Simulation summary

Pd5Au4Ag2 in P-1, (100) facet, 14.3 Å slab; r2SCAN; surface energy γ 1.57 J m-2
BaLa2Zn3 in P4/mmm, (110) surface, 10.7 Å film; AM05 (remark: doubtful: it includes the strain energy of another functional's geometry); surface energy γ 0.91 J m-2